{"formula": "wurtzite AlN containing 8.33 at.% gadolinium relative to total cations", "case": "(0001) epitaxial film, biaxial strain of +1%, alloy modelled by one Al44Gd4N48 SQS, spatially uniform P reversal passing through hexagonal BN-like layers", "xc": "LDA", "remark": "not checked against measurements", "energy barrier for polarization reversal [meV per formula unit]": 320.1, "energy of the switched state relative to the initial state, with the dopant sites unchanged [meV per formula unit]": 0.6}
{"formula": "AlN (wurtzite), Zr content 18.8% of cation sites, compensating cation vacancies 6.25% of cation sites", "case": "fully relaxed, one Al36Zr9N48 SQS, lowest unconstrained polarization switching pathway found for 48 f.u.", "xc": "r²SCAN+rVV10", "remark": "not checked against measurements", "energy barrier for polarization reversal [meV per formula unit]": 58.7}
{"formula": "Al0.75Sc0.25N (wurtzite), Ge content 6.25% of cation sites, compensating cation vacancies 2.08% of cation sites", "case": "zero stress, single Al32Sc12Ge3N48 SQS, homogeneous polarization switching via the nonpolar h-BN-like phase", "xc": "GGA-PBEsol", "remark": "not checked against measurements", "energy barrier for polarization reversal [meV per formula unit]": 103.7, "energy of the switched state relative to the initial state, with the dopant sites unchanged [meV per formula unit]": 4.1, "spontaneous polarization P_s (half the switched charge along c) [μC/cm2]": 115.1}
{"formula": "scandium-doped wurtzite GaN, 16.7% of cation sites, column-ordered along the c direction", "case": "stress-free conditions, Ga40Sc8N48 computational cell, concerted polarization reversal of the whole cell via the layered hexagonal geometry", "xc": "HSE06 on r²SCAN+rVV10 geometries", "remark": "not checked against measurements", "energy barrier for polarization reversal [meV per formula unit]": 350.1}